Calculations on tetragonal BaIn$_2$O$_2$ [I4$_1$/amd] (on the lattice of BaAu2O2) with PBEsol yield a min. optical phonon freq. at Γ (imag. as negative) of -312.1 cm-1.
With HSE06+D3(BJ), we obtain for rhombohedral SbN$_9$ [R$\bar{3}$] (at 8 GPa) a min. optical phonon freq. at Γ (imag. as negative) of 82.70 cm-1.